Tin substituting for phosphorus (next to 2 Al and 2 B) in Al3AsBP3 in Pmm2, No. 25 (1 in 12) was studied in evGW@r2SCAN, where its calculated widest gap near the Fermi level equals 0.439 eV and its calculated gap between filled and empty levels equals 0.439 eV.

The (100) surface of CdRb2SnTe4 in I-42m, No. 121 (4.4 Å film) was studied in HISS, where its calculated band gap equals 2.62 eV.

diphosphorus trisulfide (P2S3) in P21/c, No. 14 was studied in PET-OMat-S+D3(BJ) (machine-learned potential), where its volume equals 21.7 Å³ per atom.

The (100) surface of AgAuH6Rb2 in I4/mmm, No. 139 (11.7 Å film) was studied in HSE06 hybrid DFT, where its surface energy equals 0.14 J/m².

Within r2SCAN meta-GGA, the (010) surface of Cu2ZnGeS2Se2 in Pmn21 (13.2 Å film) is found to have a surface energy of 0.21 J/m².

Gadolinium substituting for hafnium in rock-salt hafnium(III) nitride in Fm-3m, No. 225 (1 in 16) was studied in TASK, where its density of states within about 0.4 eV of the Fermi level equals 0.271 states/eV per atom, its spin polarisation near the Fermi level equals -1.25 %, its net spin moment of the cell equals 6.864 μB and its largest spin moment on one atom equals 6.759 μB.

Within r2SCAN+rVV10, the (110) surface of nickel monoboride (NiB) in I41/amd, No. 141 (5.2 Å film) is found to have a work function of 5.41 eV.

Au2Hg2Y2Zn in Cm, No. 8 was studied in r2SCAN+SOC, where its calculated band gap equals 0.00 eV.

Within r2SCAN+D3(BJ), a neutral tellurium monovacancy (site 4 of 9) in Bi2InSb3Te9 in P3m1, No. 156 (45-atom cell) is found to have a mean outward shift of the defect site's first shell of neighbours of -0.151 Å and a largest shift of a host atom of 0.442 Å.

The (100) surface of Pd3Rh in I4/mmm, No. 139 (3.9 Å film) was studied in DFT-LDA (remark: doubtful: the average over energy may be far from the value at the Fermi level itself, and can even change the other way), where its density of states within about 0.2 eV of the Fermi level equals 2.217 states/eV per atom.

Within HSE06 hybrid DFT, a neutral Ba vacancy (12-fold site) in Ba3Rh2O7 in I4/mmm (24-atom cell, from the pure elements) (remark: doubtful: it includes the strain energy of another functional's geometry) is found to have a formation energy of 7.90 eV.

The (100) surface of Cr2N5Zr3 in C2/m, No. 12 (17.5 Å film) was studied in HSE06 hybrid DFT, where its magnetic moment equals 0.54 μB per atom.

The (11-20) surface of PtTeY2 in R3m, No. 160 (10.3 Å film) was studied in DFT (PBEsol), where its work function equals 3.43 eV.

A neutral germanium-on-gallium antisite defect in Fe5GaGe2 in I4/mmm, No. 139 (32-atom cell, from the pure elements) was studied in DFT (PBEsol), where its formation energy equals 0.00 eV.

Si substituting for B in CdB2GeO6 in R-3 (1 in 8) was studied in DFT (PBEsol), where its substitution energy equals 1.76 eV.

K5AuO2Te in P4/mmm was studied in HSE06 hybrid DFT, where its shear modulus (Hill average) equals 11.39 GPa, its Young's modulus (Hill average) equals 29.48 GPa, its elastic constant C11 equals 42.86 GPa, its elastic constant C12 equals 8.76 GPa, its elastic constant C13 equals 15.41 GPa and its elastic constant C33 equals 53.44 GPa.